| formula | symmetry | system | theory | remark | result |
|---|---|---|---|---|---|
| reaction Ni(acac)2* → Ni(CH3C(O)CHC(CH2)O)(acac)* + H* on Ni/Si-terminated NiSi(111) precovered with 2.6 H per nm² | - | 1.54 nm² cell, acac: acetylacetonate | RPBE//rev-vdW-DF2 | it binds differently on the clean surface | change in apparent activation energy relative to the clean surface, both measured from the gas phase 0.95 eV |
| HfN | Fm-3m | randomly placed F atoms on N sites, 12.0 per 100 lattice sites, or 24% of the N sites | DFT-PBEsol | the lattice partly rebuilt itself on relaxing; a cell changed shape, which a film might not allow | electronic density of states at the Fermi energy, N(E_F) 0.31 states/(eV atom) |
| vacuum-separated ZrO2 (100) slab containing 6 cation planes and constructed from the non-centrosymmetric orthorhombic structure (space group Pca2_1) | - | samarium substituted for zirconium in the outermost cation layer, 2 Sm and 1 oxygen vacancy per 51 Å² (1×2) cell, bare surfaces, polar axis along c | one-shot HSE06 on r²SCAN+rVV10 orbitals and geometries | not checked against measurements; the doped film is only metastable | Sm substitution energy, bixbyite-structure Sm2O3 consumed and monoclinic ZrO2 produced 0.102 eV per Sm |
| C | Fd-3m | Mn on C's site, net spin 2 μB at charge +1 and 1 μB at charge 0 | DD-r²SCAN | such values missed their lab check | emission bandwidth at 0 K for electron capture by a center of charge +1 0.19 eV; PL band width W(0 K) for hole capture by the 0 state 0.19 eV |
| tetragonal germanium dioxide | - | Ca_Ge, atoms exchanged with reservoirs of the pure elements | DFT-HSE06 | not checked against measurements | energy of defect formation with the Fermi level at the gap centre 1.74 eV; equilibrium charge state for a mid-gap Fermi level -2 e; energy of formation for net charge 0 with the electron chemical potential at the VBM 4.15 eV; energy of formation for net charge -1 with the electron chemical potential at the VBM 4.67 eV; energy of formation for net charge -2 with the electron chemical potential at the VBM 5.51 eV |
| Se-substituted 2H-MoS2 (P63/mmc, 2.08% of S replaced, N_Se = 7.7×10²⁰ cm⁻³) | - | non-SOC calculation, bulk layered phase, ordered array of charge-neutral dopants, undoped lattice constants from r2SCAN+rVV10 | r²SCAN on r²SCAN+rVV10 geometries | not checked against measurements | number of free charge carriers in the host bands per impurity atom 0.00 |
| bare Pt(111) surface | - | ordered monolayer of the alcohol C10H5F17O (R-OH → RO* + ½ H2, R = 1H,1H,2H,2H-perfluorodecyl), packing density 2.5 molecules/nm², 1 per supercell | BEEF-vdW on rev-vdW-DF2 geometries | not checked against measurements | reaction energy per molecule relative to the uncoated surface and gas-phase molecules (negative = favorable) -0.17 eV; work function of the bare surface 5.92 eV |
| SiH3SiH2 adsorbed on I-precovered (5.2 nm⁻²) Si-terminated NbSi2(10-12) | - | A = 1.53 nm² | optB88-vdW//rev-vdW-DF2 | the same calculation in rev-vdW-DF2 missed its lab check on clean surfaces; the layer rearranges into a higher form than its reference, and a lower one may exist; an adsorbed state may be short-lived; the clean surface was searched harder than the layer | adsorption energy penalty vs. the clean surface (positive = weaker binding) 0.27 eV |
| dissociation of adsorbed CHCHCHCC into adsorbed CCHCHCC and H on Ir(100) | - | - | optB88-vdW//rev-vdW-DF2 | not checked against measurements | energy change of the surface reaction, each species adsorbed on its own 0.26 eV |
| paraguanajuatite (bismuth selenide) | - | Ar_i | DFT-HSE06 | the carriers may be the host's own; a charge may not be stable; a lower state may be missing; the guest may have taken a host atom's site; spin-orbit coupling matters here, and is left out; this method missed its lab check | (2+/0) charge transition level above the VBM 0.22 eV; (2+/0) charge transition level below the CBM 0.61 eV |
| Zn2SnO4 (P4122) with Sb on 25% of the Sn sites (3.1×10²¹ cm⁻³) | - | periodic array of neutral dopants, at the undoped r2SCAN lattice, no spin-orbit coupling | LAK on r²SCAN geometries | the same calculation in HSE06 missed its lab check | calculated energy gap change due to doping, between the band edges of host character -0.235 eV |
| adsorbed HCO on Mo(321) with preadsorbed F at 10.8 atoms/nm² | - | A = 1.11 nm² | RPBE//rev-vdW-DF2 | the same calculation in rev-vdW-DF2 missed its lab check on clean surfaces; the layer rearranges into a higher form than its reference, and a lower one may exist | formation energy relative to CH4(g), H2O(g) and H2(g) 2.28 eV; adsorption energy penalty vs. the clean surface (positive = weaker binding) 1.39 eV |